First-principles data

Compound & Symmetry & System & Functional & Mean outward relaxation of the nearest neighbours around the defect [Å] & Maximum displacement of a host atom from its unrelaxed position [Å] \\
\hline
ordered NbAs0.25P0.75 & #25 & neutral P-site vacancy (V_P) (site 3 of 3), 32-atom host supercell & r2SCAN & 0.021 & 0.060 \\
ordered GaP0.8As0.2 & #8 & neutral P-site vacancy (V_P) (site 4 of 4), 30-atom host supercell & PBEsol & -0.187 & 0.534 \\
ordered InSe0.75S0.25 & #156 & neutral S-site vacancy (V_S), 32-atom host supercell & PBE+D3(BJ) & -0.249 & 0.250 \\
Ti2HfMoC4 & P2/m & neutral Hf-on-Mo antisite, 32-atom cell & PBE & 0.050 & 0.054 \\
indium lithium oxide InLiO & #123 & neutral O-site vacancy (V_O), -1.5% biaxial strain in the (001) plane of the ordered structure, 24-atom supercell & PBEsol & 0.155 & 0.186 \\
intermetallic HgIn & #166 & neutral Hg-site vacancy (V_Hg), 32-atom host supercell & PBE & -0.037 & 0.234 \\
Ba2ZrTiO6 & Fm-3m & neutral Zr vacancy, 40-atom cell & r2SCAN & 0.113 & 0.119 \\
TaNb2CN2 & P3m1 & neutral Ta vacancy, 24-atom cell & r2SCAN & 0.114 & 0.135 \\
In2NAs & #160 & neutral In-site vacancy (V_In) (3-fold site), 52-atom host supercell & PBEsol & 0.548 & 0.554 \\
CdHgPI & #25 & neutral antisite P on the I sublattice (P_I), 32-atom host supercell & PBEsol & -0.540 & 0.728 \\
ordered Sn0.1Si0.9 & #8 & neutral antisite Sn on the Si sublattice (Sn_Si) (site 9 of 9), 30-atom host supercell & r2SCAN & 0.168 & 0.170 \\
CdNiO2 & R-3m & neutral Cd-on-Ni antisite, 28-atom cell & PBEsol & 0.165 & 0.165 \\
tin silicide SnSi5 & #164 & neutral Si-site vacancy (V_Si) (site 2 of 5), 36-atom host supercell & PBEsol & -0.473 & 1.988 \\
CsRbI2 & R-3m & neutral Rb vacancy, 28-atom cell & PBE & 0.259 & 0.276 \\
WMoSe2S2 & #187 & neutral antisite Se on the W sublattice (Se_W), 24-atom host supercell & rev-vdW-DF2 & 0.086 & 0.133 \\
Zr8CN7 & P-1 & neutral Zr vacancy (site 4 of 4), 32-atom cell & PBE & 0.104 & 0.113 \\
InCu7O4 & C2/m & neutral In-on-Cu antisite (site 2 of 4), 36-atom cell & r2SCAN & 0.761 & 1.646 \\
Y2Sc2InN5 & C2/m & neutral N vacancy (next to 1 In, 3 Sc and 2 Y), 30-atom cell & PBE & 0.060 & 0.229 \\
titanium molybdenum sulfide TiMoS4 & #187 & neutral Mo-site vacancy (V_Mo), 24-atom host supercell & PBE+D3(BJ) & 0.036 & 0.057 \\
ZnTlGaO4 & R3m & neutral Tl-on-Ga antisite, 28-atom cell & PBEsol & 0.190 & 0.207 \\
ordered NiGe0.5Si0.5 & #11 & neutral Ni-site vacancy (V_Ni) (site 1 of 2), 32-atom host supercell & PBE & -0.040 & 0.126 \\
TiTaCN & R3m & neutral Ti vacancy, 28-atom cell & PBE & 0.067 & 0.136 \\
ordered GaAs0.75P0.25 & #8 & neutral Ga-site vacancy (V_Ga) (site 2 of 4), 32-atom host supercell & PBEsol & -0.221 & 0.244 \\
As4P & #8 & neutral As-site vacancy (V_As) (site 4 of 8), 30-atom host supercell & PBE+D3(BJ) & 0.094 & 0.231 \\